First-principles data

At the non-SCC DFTB (tight binding) level, 19H-SiC (P3m1) (-1% biaxial strain in the (10-10) plane) shows an E_strain of 3.515 meV per atom and a mean in-plane stress (negative in compression) of -5.508 GPa.

According to GFN1-xTB (tight binding), Mo4SSe7 (P3m1) (+1% biaxial strain in the (0001) plane) (remark: doubtful: it relaxed to a cell whose proportions differ from the given one's by over 8%) has an average volume per atom of 20.3 A^3/atom.

According to MEAM (force field), Mn2FeNi (P4/mmm) has an average volume per atom of 11.9 A^3/atom.

At the PBE level, RuVO4 (Cmmm, orthorhombic) shows an average volume per atom of 10.2 A^3/atom.